Simulation summary

At the PBEsol ΔSCF on r²SCAN+rVV10 geometries level, a surface Mo atom (bonded to H and 10 Mo; level with the adsorbate-free surface's top heavy atom; one of 4 alike) beside the adsorbed product of the step SiH3* → SiH2* + H* (earlier: SiH4 dissociates at its bond to H) on bare Mo(110) surface (coverage 0.89 per nm²) (remark: its lab check passed, but had no case like this; the product may have lower forms) shows a Mo 3d5/2 BE (vs. E$_{F}$, one-point calibration to experiment) of 227.71 eV and a Mo 3d5/2 BE shift from the substrate signal of -0.19 eV. At the RPBE ΔSCF on r²SCAN+rVV10 geometries level, a Mo atom (in Cl2MoO; bonded to O and 2 Cl, and to 2 Co of the surface) of reacted MoOCl4 (split into Cl2MoO (on Co) and 2 × Cl (on Co)) on bare Co(0001) (coverage 1.19 per nm²) (remark: its lab check passed, but had no case like this; its calibration, in a metal, may not carry over; other products may be lower; about the mean of a spin-split line; less sure for a transition metal in a compound) shows a Mo 3d5/2 BE (vs. E$_{F}$, one-point calibration to experiment) of 228.81 eV.